DFT results

r2SCAN+rVV10 run on Si(001)-2×1 surface without adsorbates, gain peak (mostly the Si-H stretch of SiH bonded to three Si) in the infrared difference spectrum (after less before, reacting groups only, field normal to the surface, 20 cm-1 line width) of the step SnH4(g) → SnH3* + H* (at neighbouring atoms of two dimers in one row (bare Si and bare Ge)), in-plane cell area of 2.4 nm² (remark: not checked against measurements; the product may have lower forms) finished: IR band strength gained per cell, quoted for a single line with the same peak height = 10 km/mol